Q: What does LAK on r2SCAN geometries give for an O atom (bonded to 2 Ga and 2 Zn; 2.64 Å from the defect) at an O vacancy (charge 0; the missing O was bonded to 1 In, 1 Ga and 2 Zn; nearest metals In at 1.6 Å, Zn at 1.8 Å, Ga at 2.3 Å, Zn at 2.8 Å and Ga at 3.4 Å) in amorphous InGaZnO4 (cooled at 270 K/ps) (remark: such values missed their lab check; a learned potential made the glass)?
A: The nuclear quadrupole coupling constant C_Q of ¹⁷O is 2.22 MHz.